When a (001) slab of Al2V5 [C2/m] (6.6 Å slab) is calculated with DFT-r2SCAN, the mean nearest-neighbour distance is 2.470 Å, the film thickness measured between the outermost atomic centers is 5.093 Å and the shortest interatomic distance d_min is 2.374 Å.

We ran DFT-PBEsol on a neutral Y vacancy in Lu2O7TaY [Cmcm] (44-atom supercell) (remark: doubtful: the moment doesn't fit the electron count, so bands are partly filled on this k-mesh) and found that its M_tot per cell is 2.061 μ_B and its largest single-site spin moment (m_max) is 0.348 μ_B.

When Ir on the Y site in C3N6Y2 [P-1] (1 out of 6) is calculated with DFT-HSE06, the theoretical largest gap near E_F is 2.578 eV and the theoretical highest occupied to lowest unoccupied eigenvalue gap is 2.578 eV.

When a (110) slab of AlIrLiNb [F-43m] (6.5 Å slab) is calculated with MACE-MPA-0+D3(BJ) (machine-learned potential), the surface energy per unit area is 2.56 J/m².

We ran DFT-HSE06 on a (110) slab of Si [Ia-3] (H-passivated thin film, t = 7.0 Å) and found that its EA is 3.39 eV.

When Sn on the Ga site in Ca2Cu3Ga2 [C2/m] (1 out of 8) is calculated with DFT-r2SCAN, the cell length a is 10.79 Å, the lattice parameter b is 4.091 Å, the c is 6.864 Å, the average nearest-neighbor distance at the 5-coordinate dopant site is 2.622 Å and the ΔV_atom/V_atom is 1.537 %.

We ran DFT-HSE06 on a neutral O interstitial in Ni2O7Y2 [Fd-3m] (44-atom supercell) and found that its theoretical largest gap near E_F is 1.586 eV and its theoretical highest occupied to lowest unoccupied eigenvalue gap is 1.586 eV.

We ran DFT-r2SCAN on a freestanding sheet of AlClS [P3m1] (3L) and found that its theoretical bandgap is 1.17 eV.

When a neutral Ga-on-Sc antisite (next to 2 Au and 5 Ga) in Sc4AuGa3 [Pmm2] (32-atom cell) is calculated with DFT-PBEsol, the D(E) averaged from about 0.4 eV below to about 0.4 eV above E_F is 0.783 states/eV per atom.

When B on the Ga site in ordered In0.5Ga0.25Al0.25Sb [P-4m2] (1 out of 4) is calculated with r2SCAN+D4, the ΔE_sub is 2.11 eV.

When a (100) slab of Sc2Zn [I4/mmm] (6.5 Å slab) is calculated with DFT-PBEsol, the D(E) averaged from about 0.2 eV below to about 0.2 eV above E_F is 1.270 states/eV per atom.

When a neutral Si-on-Ge antisite (site 1 of 7) in SnGe7Si4 [Pm] (24-atom cell) is calculated with DFT-r2SCAN, the average nearest-neighbor outward relaxation at the defect site is -0.032 Å and the maximum change in position of a host atom is 0.039 Å.

We ran DFT-PBEsol on NbFe4B2 [Cmmm] and found that its atomic volume is 9.6 Å^3/atom.

We ran DFT-PBEsol on a (100) slab of Co2N [Pnnm] (10.6 Å slab) and found that its surface energy per unit area is 2.43 J/m².

In experiments on Ti2Ni (cubic, Fd-3m), the formation enthalpy is -80.8 kJ/mol, or -0.279 eV/atom (298 K). We ran DFT (LDA) on Ti2Ni [Cmcm] (remark: doubtful: it includes the strain energy of another functional's geometry) and found that its ΔE_f is -0.28 eV atom⁻¹.

We ran DFT-r2SCAN on a (111) slab of CSc6Si2 [Fm-3m] (10.0 Å slab) and found that its work function φ is 3.70 eV.

We ran DFT-HSE06 on Fe on the Mo site (site 3 of 3) in Mo3Se8Ta [Pm] (1 out of 6) and found that its D(E) averaged from about 0.4 eV below to about 0.4 eV above E_F is 0.043 states/eV per atom.

When a neutral Ni-on-Co antisite in CoNi2Pd2 [I4/mmm] (25-atom supercell) is calculated with DFT-r2SCAN, the average nearest-neighbor outward relaxation at the defect site is 0.001 Å and the maximum change in position of a host atom is 0.013 Å.

When CaN2Sn [R-3m] is calculated with PET-OMAD-S (machine-learned potential) (remark: without LO-TO splitting), the highest phonon wavenumber at q = 0 (without LO–TO splitting) is 553 1/cm.

When HfNb2Ga2 [P4/mbm] is calculated with DFT-PBEsol (remark: without LO-TO splitting), the highest phonon wavenumber at q = 0 (without LO–TO splitting) is 302 1/cm.

We ran r2SCAN+SOC on a (10-10) slab of CrKS2 [P-3m1] (12.4 Å slab) and found that its largest single-site spin moment (m_max) is 3.093 μ_B and its largest magnitude of the atomic orbital moment μ_L is 0.019 μ_B.

When a neutral Ti vacancy (next to 1 F and 5 O) in Pb2Ti4O9F2 [C2/m] (34-atom cell) is calculated with DFT-r2SCAN, the M_tot per cell is 2 μ_B and the largest single-site spin moment (m_max) is 0.768 μ_B.

When a neutral N vacancy in Ca6Mg2N [Fm-3m] (36-atom supercell) is calculated with DFT-HSE06, the D(E) averaged from about 0.4 eV below to about 0.4 eV above E_F is 0.661 states/eV per atom.

We ran MS0 on Ge on the Ga site in Ga2MgN4Si [I-42m] (1 out of 10) and found that its theoretical largest gap near E_F is 2.951 eV and its theoretical highest occupied to lowest unoccupied eigenvalue gap is 0.000 eV.